crystal, case, method, remark, highest Γ-point phonon frequency [cm^-1]
C40 VSi2, strained +2.25% in shear between [11-20] and [1-100], DFT-HSE06, without LO-TO splitting, 451